First-principles data

Compound & Symmetry & Case & Method & Remark & Result \\
\hline
gas-phase dissociative ionization e⁻ + Rh(NMe2) → Rh⁺ + NMe2 + 2 e⁻ & - & - & ωB97M-V//ωB97X-D3(BJ) & not checked against measurements; an atom's spin-orbit lowering may be too small & thermochemical threshold energy at 0 K 9.41 eV \\
gas-phase dissociative electron attachment e⁻ + MoCp(allyl) → MoCp + allyl⁻ & - & - & r2SCAN-D4//ωB97X-D3(BJ) & not checked against measurements; a ground state's spin is unsure & thermochemical threshold energy at 0 K 3.09 eV \\
Si0.5Ge0.5(100)-(2×1), with one Cl on each dimer atom & - & etch step (*Ge)(*GeCl)(*Si)SiCl + H(g) → (*Ge)(*Si)SiHCl + *GeCl• (H• breaking the Si-Ge dimer bond, from the Si side), 1.22 nm² cell & r2SCAN+rVV10 & this method missed its lab check on barriers; no saddle was found; one random arrangement of the alloy; semilocal DFT tends to lower or remove radicals' barriers & activation barrier (from the start of the path) 0.00 eV \\
4H-SiC & - & interstitial Rh (Rh$_{i}$), net spin 1 μB at charge 0 and 0 μB at charge -1 & HSE06 & - & transition level above valence band (0/-1) 1.65 eV; transition level below conduction band (0/-1) 1.49 eV \\
bare W(110) surface relative to amorphous SiO$_{2}$ with 4.1 OH nm⁻² & - & initial uptake of bis(diethylamino)silane after the inhibitor aniline (100 Pa; a layer with a one-molecule gap in each cell wherever it stays), precursor at 10 Pa & transition-state theory on rev-vdW-DF2//r2SCAN+rVV10 (no better than guessing on published processes) & this method missed its lab check on sticking probabilities; first steps on ideal surfaces, not a film's selectivity; one patch of a glass that a learned potential made; the reference surface relaxed to a lower form; the slab has a lower form; this approach missed its lab check on selectivity; uptake on W(110) may be too high & log10 of the uptake rate on W(110) over that on SiO2 (150 °C) 0.4; log10 of the uptake rate on W(110) over that on SiO2 (250 °C) 1.7; log10 of the uptake rate on W(110) over that on SiO2 (350 °C) 2.7 \\
clean ($\bar{1}$11) surface of monoclinic HfO$_{2}$ & - & ordered monolayer of the carboxylic acid C9H18O2 (R-COOH → RCOO* + H*, R = octyl, H* on a surface anion), 4.58 molecules per nm², 2 per cell & BEEF-vdW on rev-vdW-DF2 geometries & not checked against measurements & reaction energy per molecule (from the uncoated surface and the gas, negative if favourable) -2.01 eV \\
a-SiO$_{2}$ functionalized with OH at 4.1 groups/nm² & - & C atom (in C2F3O2; bonded to 2 O and C) of the adsorbed product of the step OH* + CF3COOH → O2CCF3* + H2O, coverage 0.69 per nm² & r2SCAN ΔSCF on r2SCAN+rVV10 geometries & its lab check passed, but had no case like this; one small patch, and a learned potential made the glass; the surface is metastable, as it has a lower form; the product may have lower forms; less sure, as electrons probably drifted into a level that the hole pulls down & core-level C 1s binding energy (from the vacuum level of the adsorbate-free surface, calibrated to one measured line) 295.84 eV \\
atomic S adsorbed on β-Si$_{3}$N$_{4}$(0001) with 6.0 NH$_{2}$ and 6.0 NH per nm² & - & coverage 0.67 per nm², reacted: NSH2 (with NH2 from the surface, on Si) & r2SCAN+rVV10 & not checked against measurements; other products may be lower & reactive adsorption energy from the gas (negative if exothermic) -2.08 eV \\
RuAl & Pm$\bar{3}$m & step running parallel to [011] on Al-terminated (100) terraces, unreconstructed, one layer high, from the vicinal (6 -1 1) surface with terraces 12.6 Å wide, third lowest-energy edge termination in PBEsol at midway chemical potentials, whose least coordinated atom is Al with 7 neighbours, with 1 fewer Al atom per period than the crystal and its terraces would have, mean over the Al atoms with 9 neighbours within 3.09 Å & PBEsol & - & outward displacement from the bulk site (normal to the vicinal surface) -0.18 Å; mean change in its bond lengths from the bulk -2.4 % \\
surface reaction SiFN(CH$_{3}$)$_{2}$_ads → N(CH$_{3}$)$_{2}$_ads + SiF_ads on NiSi$_{2}$(111), Si termination & - & - & harmonic transition-state theory on r2SCAN+rVV10//rev-vdW-DF2 & the same calculation in rev-vdW-DF2 missed its lab check on barriers & log10 of the forward rate constant in s⁻¹ (200 °C) 7.3; log10 of the forward rate constant in s⁻¹ (300 °C) 8.5; log10 of the forward rate constant in s⁻¹ (400 °C) 9.3; log10 of the backward rate constant in s⁻¹ (300 °C, per site at unit coverages) 10.6 \\
Mo(110)-(2×1)-O (θ = 1/2, 3-fold hollow sites) & - & O atom (bonded to C; O-C 1.15 Å; one of 3 alike) of intact adsorbed W(CO)6, coverage 0.89 per nm² & RPBE ΔSCF on r2SCAN+rVV10 geometries & its lab check passed, but had no case like this; at best metastable, as a reacted form is lower; a charge-transfer final state, so the main line may lie higher & core-level O 1s binding energy (from the Fermi level, calibrated to one measured line) 532.34 eV \\
tetragonal (P42/nmc) HfO2 with Ti on 6.25% of the cation sites & - & clamped to the polar phase's (111) plane at -1% biaxial strain, in its own lowest orientation, one quasi-random Hf30Ti2O64 cell & r²SCAN & the same calculation in r2SCAN+rVV10 missed its lab check; the tetragonal cell is distorted, and is tetragonal only on average & energy relative to the polar Pca21 film 45.4 meV per formula unit \\